Calculated properties

| Compound | Symmetry | Theory | Excess enthalpy over a mechanical mixture of Imm2 GaAl<sub>2</sub>N<sub>3</sub> and Imm2 BAl<sub>2</sub>N<sub>3</sub> [meV/atom] |
|---|---|---|---|
| GaBAl<sub>4</sub>N<sub>6</sub> | No. 8 | RPA@r²SCAN | 28.96 |